{"formula": "cobalt monoboride (CoB)", "sg": "P-6m2", "case": "lattice fixed to that of RuB", "xc": "SCAN", "magnetic moment [μB/atom]": 0.51}
{"formula": "UHg₂", "sg": "P6/mmm", "case": "ε_biax = +1.2% in the (0001) plane", "xc": "DFT (r2SCAN)", "magnetic moment [μB/atom]": 1.14}